First-principles data

## Mn4GaC2P in P-6m2
DFT-r2SCAN results
formation enthalpy: -0.18 eV atom⁻¹